Computed values

1. stannite CuZn2InS4 (I-42m): r2SCAN static εr 9.6
2. Li2TaNbO6 (R3): r2SCAN static εr 36.9